DFT results

MoC [P-6m2], Si on Mo's site
functional: PBEsol on r2SCAN geometries
remark: not checked against measurements
defect formation energy of dissolved Si, chemical potentials fixed by bulk Si and bulk Mo: 3.85 eV

MgSiO3 with an amorphous structure, reaction Si-O + HCl → Si-Cl + H-O of one molecule with one Si-O bond, for one 1.63 Å Si–O bond chosen for a low-energy transition state, attacked Si bonded to 4 O, leaving O bonded to 1 Si and 2 Mg at 113° and 127° to that bond
functional: r2SCAN+rVV10
remark: a learned potential made the glass
theoretical Γ-point band gap of the cell before the molecule is introduced: 4.24 eV

clean Si(100)-p(2×2) asymmetric-dimer surface after addition of 13.5 F/nm², one impact of a neutral 25 eV He atom, incident at 0° to the surface normal, trajectory 0.72 Å from F (height 1.0 Å above the top) and 1.81 Å from Si (depth 0.2 Å below the top), 0 K slab
functional: r2SCAN molecular dynamics
remark: not checked against measurements; one trajectory, not a mean
post-relaxation number of broken bonds between the remaining slab atoms: 0.00
number of new bonds in the slab between the atoms that remain, after relaxing: 0.00

TaCl5 on TaSi2(10-12) with Si termination and an Cl precoverage of 7.9 per nm², cell cross-section 1.53 nm^2
functional: rev-vdW-DF2
remark: the surface itself rearranges; the layer rearranges into a lower form than its reference; may include a further rebuilding of the surface
longest Ta-Cl bond length in the adsorbate: 2.34 Å

hydrogenated amorphous silicon carbide (a-SiC:H, 42 at.% H, Si40C44H60 cell), reaction Si-CH3 + HBr → Si-Br + CH4 of one molecule with one Si-CH3 bond, for cleavage of one typical Si–C bond of length 1.89 Å, Si center bound to 4 C, departing C bound to 3 H and 1 Si, angles at C of 111°, 111° and 112° to the bond
functional: PBE0-D3(BJ) on r2SCAN+rVV10 geometries
remark: the glass is a bond-switching model
theoretical Γ-point band gap of the cell before the molecule is introduced: 4.67 eV
theoretical cell bandgap at the Γ point with the molecule adjacent, prior to reaction: 4.68 eV
theoretical transition-state band gap at Γ: 4.63 eV
theoretical supercell band gap at Γ in the product state: 4.66 eV

first transition state in the aqueous cleavage of the Si-C bond of Si(OSiH3)2(OH)-CH3 (a cluster model of a low-k organosilicate) by water (helped by ethylenediamine), 3 further explicit waters, etchant at 1 mol/L, associative path; at this point: Si-O forms and H transfer
functional: B3LYP-D4/C-PCM
Si–C(leaving group) distance: 1.863 Å
magnitude of the imaginary wavenumber: 633 cm⁻¹
length of the partially formed Si-O bond: 2.193 Å
bond angle between the attacking and departing groups: 84 degrees

the gas-phase oxidative addition Ir(CH2CHCH2)(CO)3 + SiH4 → IrH(CH2CHCH2)(SiH3)(CO)3
functional: r2SCAN-D4//ωB97X-D3(BJ)
remark: the same calculation in ωB97M-V missed its lab check on transition metals' reaction enthalpies
molar reaction enthalpy ΔrH at T = 298 K: -32.9 kJ mol⁻¹

h-boron nitride, Si_B-V_B associate, at the measured lattice, charge -1, spin 1/2, about C1 symmetry, nucleus: Si with 4 N at 1.64 to 1.92 Å, part of the defect, 4.01 Å from the atom with the most spin
functional: PBEsol on HSE06 geometries
site spin magnetisation (Voronoi-cell integration): 0.003 electrons

aqueous-phase Si–H scission by HF2⁻ in the SiH(SiH3)(OH)-H cluster model of Si, 3 additional explicit H₂O, etchant at 1 mol L⁻¹, associative reaction path
functional: ωB97M-V/SMD//B3LYP-D4
remark: this method missed its lab check
free energy of the pre-reaction complex with respect to the isolated reactants at 25 °C: 19.8 kJ mol⁻¹
relative Gibbs energy of TS1 (Si-F formation, 25 °C, separated reactants taken as zero): 54.3 kJ mol⁻¹
free energy of the adduct intermediate relative to the isolated reactants at 25 °C: 28.7 kJ mol⁻¹
G_rel of the second TS (Si–H bond rupture with H transfer, 25 °C, zero at the isolated reactants): 52.1 kJ mol⁻¹
G(product complex) − G(separated reactants) at 25 °C: -85.2 kJ mol⁻¹

gaseous Cd2(C12H28NP2Se2)2(Me)2 (C12H28NP2Se2 has SMILES CC(C)P(=[Se])(N=P([Se-])(C(C)C)C(C)C)C(C)C), from the crystal with space group P-1, 1 formula unit per primitive cell
functional: rev-vdW-DF2
total dipole moment: 0.00 D
lowest normal-mode frequency (harmonic): 18 cm⁻¹
average Cd–Se bond length: 2.792 Å
average Cd–C bond length: 2.186 Å

clean (111) surface of copper, band of the antisymmetric Cu-O stretch of O bonded to three Cu (2 modes per cell) at the reacting site after the step RuO4 → RuO3* + O*, supercell cross-section 0.9 nm²
functional: PBEsol
remark: the product may have lower forms
bond length averaged over the stretching bonds: 1.868 Å

w-Zn0.67Mg0.33O:Sr with Sr at 16.7% of cation sites, stress-free, Zn24Mg16Sr8O48 SQS supercell, one configuration
functional: LDA
remark: not checked against measurements
low-frequency dielectric constant for E ⊥ c, clamped cell: 8.29
static relative permittivity εr along c at constant strain: 9.18

the reaction NbF5* → NbF4* + F* on Si-terminated NbSi2(10-12) precovered with 9.8 H per nm², 1.53 nm² cell
functional: optB88-vdW//rev-vdW-DF2
remark: the same calculation in rev-vdW-DF2 missed its lab check on clean surfaces' barriers; the layer rearranges into a higher form than its reference, and a lower one may exist; it binds differently on the clean surface
TS energy shift, covered minus clean surface, gas-referenced: 0.57 eV

amorphous HfO2 on amorphous SiO2, O atom (bonded to 2 Si at 1.65 to 1.72 Å and 1 Hf at 2.40 Å; 3.5 Å from the defect's centre; 1.5 Å into the amorphous SiO2 from the interface) at interstitial H (charge +1; 0.9 Å into the amorphous SiO2 from the interface) in a stack
functional: HSE06 ΔSCF
remark: atoms' shifts narrowly missed their lab check; one small model of the interface
ΔBE (O 1s, same atom, with defect minus without): 0.65 eV

interstitial H in amorphous In-Mg-O with an In/Mg atomic ratio of 5/1, avg. over sites
functional: DD-PBE0 + transition-state theory with r2SCAN prefactors
remark: a learned potential made the glass; not checked against measurements
log10 k_hop(100 °C) in s⁻¹, minimum-Ea H⁺ transfer to a neighbouring O, defect charge +1: 5.7
log10 k_hop(250 °C) in s⁻¹, minimum-Ea H⁺ transfer to a neighbouring O, defect charge +1: 7.8

CoCl2(10-14) facet, reaction Co(N2H4)2* + 2 Cl* → Co vacancy + CoCl2(N2H4)2(g) at a top Co atom (originally bonded to 5 Cl), 1.49 nm^2 surface supercell
functional: rev-vdW-DF2//r2SCAN+rVV10
remark: not checked against measurements; another spin state is close in energy; its electronic state is in doubt
etch product desorption energy: 2.49 eV

amorphous oxide of Ga and Zn in the atomic ratio 2:1, O atom (bonded to 3 Ga; 2.60 Å from the defect) at an O vacancy with one H 3.0 Å away (charge -1; as H on metal; the missing O was bonded to 2 Ga and 2 Zn; the metals nearest to the vacant site are Ga at 1.1 Å, Ga at 1.7 Å, Zn at 2.5 Å, Ga at 3.2 Å and Zn at 3.4 Å)
functional: HSE06 on r2SCAN geometries
remark: such values missed their lab check; a learned potential made the glass; metals trap two of the electrons; includes a lasting rearrangement of the glass
¹⁷O NMR quadrupolar coupling parameter C_Q: 5.63 MHz

glassy Ga2O3, O atom (neighbours Ga at 1.85 Å (which has 4 O), Ga at 1.85 Å (4 O), Ga at 1.94 Å (4 O); 2.19 Å from the defect) at an O vacancy holding one H (charge +1; as H on metal; the missing O was bonded to 3 Ga; nearest metals Ga at 1.8 Å, Ga at 2.2 Å, Ga at 2.3 Å, Ga at 3.1 Å and Ga at 3.6 Å)
functional: LAK ΔSCF on r2SCAN geometries
remark: not checked against measurements; a learned potential made the glass; without the cell's charged background, about 0.2 eV higher per unit of positive charge
O 1s XPS binding energy shift vs. the mean over O atoms in the defect-free film: 0.78 eV

4H-silicon carbide [P63mc, #186], B_C-Cl_C associate, 4H polytype, charge +1, spin 1/2, on the hexagonal site of C and the quasi-cubic site of C, about Cs symmetry, nucleus: C with 4 Si at 1.83 to 1.91 Å, 1.83 Å from the atom with the most spin, mean of 2 alike
functional: PBEsol on HSE06 geometries
isotropic ¹³C hyperfine coupling constant: 29.8 MHz
b(¹³C) (where A∥ = a + 2b): 1.90 MHz
site spin magnetisation (Voronoi-cell integration): 0.032 electrons

SiH3 adsorbed on (111)-oriented, Ni/Si-terminated NiSi after prior adsorption of 6.9 Cl atoms per nm², cell cross-section 1.16 nm^2
functional: rev-vdW-DF2
sum of net atomic Bader charges over the adsorbate: 0.19 e
change in surface work function after adsorption: -0.19 eV
harmonic ν_max of the adsorbate: 2197 cm⁻¹

reaction Cu(CF3C(O)CC(CF3)O)(cod)* → Cu(cod)* + CF3C(O)CC(CF3)O* on Al-terminated θ-CuAl2(001), cod: 1,5-cyclooctadiene
functional: harmonic transition-state theory on rev-vdW-DF2
remark: this method missed its lab check on barriers
200 °C forward rate constant, log10(k/s⁻¹): 11.0
300 °C forward rate constant, log10(k/s⁻¹): 11.3
400 °C forward rate constant, log10(k/s⁻¹): 11.5
log10 of the reverse rate constant in s⁻¹ at 300 °C, per site at unit coverages: 4.9

Me-amd-covered Al/Ru-terminated RuAl(110), 1.77 nm² cell, Me-amd: N,N'-dimethylacetamidinate
functional: rev-vdW-DF2
work function for an areal density of 0.6 adsorbates per nm²: 4.20 eV
layer-averaged Bader charge of the adsorbates at a surface density of 0.6 nm⁻²: -0.36 e
work function for an areal density of 1.1 adsorbates per nm²: 3.73 eV
layer-averaged Bader charge of the adsorbates at a surface density of 1.1 nm⁻²: -0.41 e
work function for an areal density of 1.7 adsorbates per nm²: 3.39 eV
layer-averaged Bader charge of the adsorbates at a surface density of 1.7 nm⁻²: -0.44 e

the aqueous cleavage of the Si-C bond of SiF3-C(SiH3)3 (a cluster model of SiC or SiCO) by HF, 3 further explicit waters, etchant at 1 mol/L, associative path
functional: ωB97M-V/SMD//B3LYP-D4
remark: this method missed its lab check
Gibbs free energy of activation ΔG‡ at 25 °C for the greatest climb from the reactants or any previously reached minimum: 130.1 kJ mol⁻¹
log10 of the pseudo-first-order Eyring rate constant per bond in s⁻¹ at 25 °C and 1 mol/L etchant: -10.0
log10 of the bimolecular Eyring rate constant per bond (L mol⁻¹ s⁻¹, 25 °C, dilute limit): -10.0

gas-phase dissociation NbCl5(OMe2) → NbCl5 + Me2O
functional: ωB97M-V//ωB97X-D3(BJ)
remark: not checked against measurements
bond dissociation energy D_0: 0.79 eV

O interstitial near the amorphous Al2O3/amorphous InGaZnO4 interface, 1.5 Å into the amorphous InGaZnO4 from interface 2, bonded to 1 In + 2 O at charge +2, bonded to 1 Al + 1 Ga + 1 In + 1 Zn at charge -2
functional: HISS
remark: one site in one model; shallow levels aren't counted; includes a wider rearrangement of the stack; its depth differs with its charge
q(EF = E_VBM), a-InGaZnO4: 2 e
stable charge state at the CBM of amorphous InGaZnO4: -2 e

missing O atom with 2 H atoms added, near the boundary of amorphous Al2O3 on amorphous SiO2, 1.7 angstroms inside the SiO2 (amorphous) from interface 1
functional: HISS
remark: one site in one model; a metastable level in HSE06; the same calculation in HSE06 missed its lab check
ε(+2/+1) − E_VBM, a-Al2O3: 6.37 eV
ε(+1/0) − E_VBM, a-Al2O3: 2.43 eV

bilayer of GaSe-type GaInS2 (S-Ga-In-S from the bottom) on GaSe in AbbA BaaB stacking, stacking notation starts at the bottom, capitals mark anions, common in-plane lattice imposed on the layers
functional: rev-vdW-DF2
remark: not checked against measurements; sensitive to the choice of valence shells
vdW gap d_vdW (atomic plane to atomic plane): 3.185 Å

Ti diffusion along the Σ17 (530)[001] symmetric tilt grain boundary in bcc Mo
functional: r2SCAN
remark: this method missed its lab check; may depend on the cell's width
Em(Ti_i) along [3-50], interstitial or interstitialcy: 1.93 eV

Ni3Si [Pm-3m], dissolved Mg, rich limits set by the pure elements or spontaneous vacancies, ignoring other compounds
functional: r2SCAN
remark: this method missed its lab check; this route is in doubt
equilibrium activation energy for diffusion by the Ni vacancy mechanism, relative to its most stable site (Ni-rich limit): 3.54 eV
activation energy for Ni-vacancy-mediated diffusion at equilibrium under Si-rich conditions, referenced to the most stable site: 1.99 eV

PtAl2 [Fm-3m], fluorite-type structure, in uniaxial strain normal to (100), lateral lattice held
functional: r2SCAN
remark: past the first instability in r2SCAN
strain energy at 45% tensile strain: 1078.0 meV/atom
strain energy at 48% tensile strain: 1181.1 meV/atom
strain energy at 51% tensile strain: 1283.8 meV/atom
strain energy at 54% tensile strain: 1385.8 meV/atom
strain energy at 57% tensile strain: 1486.2 meV/atom

PbS [Fm-3m], cleavage on the (111) plane, cut between atomic planes 1.73 Å apart, with Pb outermost on one side and S on the other
functional: r2SCAN
remark: may depend on the slab's thickness
ideal work of separation (rigid, fully separated): 3.041 J/m²

Ti3AlC(001)/amorphous HfO2/Ti3AlC(001), Al atom (bonded to 8 Ti at 2.69 to 3.12 Å, 1 Hf at 2.79 Å and 1 La at 3.18 Å; bonded to the added La; in the electrode's outer plane) at La on Hf's site (2.7 Å into the amorphous HfO2 from the electrode's outer plane) in a stack
functional: PBEsol ΔSCF on r2SCAN geometries
remark: atoms' shifts narrowly missed their lab check; one small model of the interface; the stack's own moments are left out
Al 2p XPS peak position in binding energy (EF = 0, calibrated to one measured peak): 71.94 eV